Calculated properties

Crystal  Case  Functional  Remark  Result
amorphous InGaZnO4 with a low mass density of 5.53 g cm⁻³  Ga atom (bonded to 4 O; 4.00 Å from the defect) at an O vacancy holding two H (charge 0; as two H on metals; the missing O was bonded to 2 In and 1 Zn; nearest metals In at 2.0 Å, Zn at 2.1 Å, In at 2.1 Å, Zn at 3.6 Å and Zn at 3.6 Å)  DFT (r2SCAN)  not checked against measurements; a learned potential made the glass; with the core hole its sign may differ  Ga 1s binding energy shift without final-state effects, relative to the Ga average in the defect-free film -0.44 eV; defect-induced initial-state shift in the Ga 1s binding energy of the same atom 0.04 eV
amorphous In-Ga oxide (In:Ga = 1:2)  Ga atom (bonded to 4 O; 2.10 Å from the defect) at an O vacancy (charge +2; the missing O was bonded to 4 Ga; nearest metals Ga at 2.1 Å, Ga at 2.1 Å, Ga at 2.1 Å, Ga at 2.2 Å and Ga at 3.3 Å)  DFT (r2SCAN)  not checked against measurements; a learned potential made the glass; without the cell's charged background, about 0.2 eV higher per unit of positive charge; with the core hole its sign may differ  Ga 1s binding energy shift without final-state effects, relative to the Ga average in the defect-free film 0.40 eV; defect-induced initial-state shift in the Ga 1s binding energy of the same atom 0.45 eV
amorphous In-Ga-Zn-O (In:Ga:Zn = 2:2:1)  Ga atom (neighbours O at 1.88, 1.89, 1.95, 2.01 and 2.08 Å; nearest metal Zn at 2.80 Å), quenched, defect-free, sample ID 6  DFT (r2SCAN)  not checked against measurements; a learned potential made the glass  Ga 1s binding energy shift without final-state effects, relative to the Ga average in the defect-free film -0.08 eV
amorphous In-Ga-Zn-O (In:Ga:Zn = 1:2:1)  Ga atom (bonded to 5 O; 3.45 Å from the defect) at an O vacancy (charge 0; the missing O was bonded to 1 In and 2 Ga; nearest metals Ga at 1.4 Å, In at 1.7 Å, Ga at 2.9 Å, Zn at 3.3 Å and Ga at 3.4 Å)  DFT (r2SCAN)  not checked against measurements; a learned potential made the glass; with the core hole its sign may differ  Ga 1s binding energy shift without final-state effects, relative to the Ga average in the defect-free film -0.01 eV; defect-induced initial-state shift in the Ga 1s binding energy of the same atom -0.12 eV
Ga2O3 in the amorphous phase  Ga atom (bonded to 5 O; 3.50 Å from the defect) at an O vacancy (charge +2; the missing O was bonded to 3 Ga; nearest metals Ga at 2.3 Å, Ga at 2.4 Å, Ga at 2.7 Å, Ga at 3.0 Å and Ga at 3.3 Å)  DFT (r2SCAN)  not checked against measurements; a learned potential made the glass; without the cell's charged background, about 0.2 eV higher per unit of positive charge; with the core hole its sign may differ  Ga 1s binding energy shift without final-state effects, relative to the Ga average in the defect-free film 0.01 eV; defect-induced initial-state shift in the Ga 1s binding energy of the same atom 0.18 eV
amorphous In-Ga-Zn-O (In:Ga:Zn = 1:3:2)  Ga atom (bonded to 5 O; 2.44 Å from the defect) at an O vacancy (charge +2; the missing O was bonded to 3 Ga; nearest metals Ga at 1.9 Å, Ga at 1.9 Å, Ga at 2.4 Å, Zn at 2.7 Å and Zn at 3.1 Å)  DFT (r2SCAN)  not checked against measurements; a learned potential made the glass; without the cell's charged background, about 0.2 eV higher per unit of positive charge; with the core hole its sign may differ  Ga 1s binding energy shift without final-state effects, relative to the Ga average in the defect-free film 0.36 eV; defect-induced initial-state shift in the Ga 1s binding energy of the same atom 0.60 eV